Computed values

## (001) intermetallic Ca4PdIn surface (C2/c, no. 15), 5.6 Å film
r²SCAN results
mean distance to the closest neighbouring atom: 2.903 Å
separation of the film's two opposite outermost atomic planes: 4.716 Å
minimum interatomic distance: 2.725 Å

## (110) intermetallic Co2PdAl3 surface (P4/mmm, no. 123), 7.9 Å film
r²SCAN results
mean distance to the closest neighbouring atom: 2.469 Å
separation of the film's two opposite outermost atomic planes: 6.143 Å
minimum interatomic distance: 2.403 Å

## potassium palladium arsenide (K4PdAs2) (R-3m, no. 166), (0001) face, 9.2 Å film
r²SCAN results
mean distance to the closest neighbouring atom: 2.953 Å
separation of the film's two opposite outermost atomic planes: 6.873 Å
minimum interatomic distance: 2.353 Å

## (110) L10 FeNi surface, 3.5 Å film
GGA-PBEsol results
mean distance to the closest neighbouring atom: 2.392 Å
separation of the film's two opposite outermost atomic planes: 1.687 Å
minimum interatomic distance: 2.373 Å

## (100) Mn2CrCGe surface (I4/mcm, no. 140), 7.8 Å film
GGA-PBEsol results
mean distance to the closest neighbouring atom: 1.994 Å
separation of the film's two opposite outermost atomic planes: 6.831 Å
minimum interatomic distance: 1.826 Å

## (010) In2TeMoO8 surface (Cmmm, no. 65), 6.9 Å film
r²SCAN results
mean distance to the closest neighbouring atom: 1.947 Å
separation of the film's two opposite outermost atomic planes: 6.710 Å
minimum interatomic distance: 1.726 Å

## titanium niobium silicide (TiNbSi4) (C2/m, no. 12), (100) face, 20.4 Å film
r²SCAN results
mean distance to the closest neighbouring atom: 2.515 Å
separation of the film's two opposite outermost atomic planes: 18.98 Å
minimum interatomic distance: 2.354 Å

## niobium nitride (Nb4N5) (I4/m, no. 87), (110) face, 9.7 Å film
r²SCAN results
mean distance to the closest neighbouring atom: 2.045 Å
separation of the film's two opposite outermost atomic planes: 9.133 Å
minimum interatomic distance: 1.978 Å

## TaMoS3Te (P2/m, no. 10), isolated sheet, 3 layers
r2SCAN+rVV10 results
mean distance to the closest neighbouring atom: 2.472 Å
thickness between the outermost atoms: 16.72 Å
mean interlayer spacing ⟨d⟩: 6.553 Å

## CuAsSe2, (100) slab, about 8 Å thick (on the ordered crystal's own axes), with Bi for the outermost As
GGA-PBEsol results
mean distance to the closest neighbouring atom: 2.393 Å
thickness between the outermost atoms: 6.220 Å
separation between a replacement atom and the closest atom in the rest of the thin film: 2.627 Å

## (010) intermetallic Sc3CoCu2 surface (Cmmm, no. 65), 20.2 Å film
GGA-PBEsol results
mean distance to the closest neighbouring atom: 2.656 Å
separation of the film's two opposite outermost atomic planes: 17.70 Å
minimum interatomic distance: 2.563 Å

## MgNi2Ga, (110) film, about 8 Å thick, with Sn for the outermost Ga
GGA-PBEsol results
mean distance to the closest neighbouring atom: 2.475 Å
thickness between the outermost atoms: 7.156 Å
separation between a replacement atom and the closest atom in the rest of the thin film: 2.539 Å

## LaTaO4 (I41/a), (001) surface, 8.6 Å film
GGA-PBEsol results
mean distance to the closest neighbouring atom: 1.961 Å
separation of the film's two opposite outermost atomic planes: 7.446 Å
minimum interatomic distance: 1.839 Å

## (010) intermetallic Ta3V2Mo3 surface (Immm, no. 71), 4.5 Å film
r²SCAN results
mean distance to the closest neighbouring atom: 2.591 Å
separation of the film's two opposite outermost atomic planes: 2.319 Å
minimum interatomic distance: 2.480 Å

## (11-20) intermetallic CoPt2Ni3 surface (P3m1, no. 156), 3.9 Å film
GGA-PBEsol results
mean distance to the closest neighbouring atom: 2.401 Å
separation of the film's two opposite outermost atomic planes: 2.672 Å
minimum interatomic distance: 2.217 Å

## (001) intermetallic LaFeAl4 surface (Pmma, no. 51), 13.8 Å film
r²SCAN results
mean distance to the closest neighbouring atom: 2.558 Å
separation of the film's two opposite outermost atomic planes: 12.21 Å
minimum interatomic distance: 2.305 Å